DFT results

r²SCAN predicts that Mg3Hg3Se2S4 [Cm] (on the lattice of Cd3Hg3Se2S4) has a minimum optical phonon frequency ω_min at the Γ point (imaginary modes negative) of 26.15 cm-1. HSE12s gives rutile ruthenium oxide a minimum optical phonon frequency ω_min at the Γ point (imaginary modes negative) of 208.2 cm-1. r²SCAN predicts that monoclinic Mg₃Zn₃S₂Se₄ [Cm, #8] (uniaxial strain ∥ [010]: +2%) has a minimum optical phonon frequency ω_min at the Γ point (imaginary modes negative) of 55.34 cm-1. r²SCAN gives orthorhombic W₂CoNi [Pmm2, #25] a minimum optical phonon frequency ω_min at the Γ point (imaginary modes negative) of 65.65 cm-1.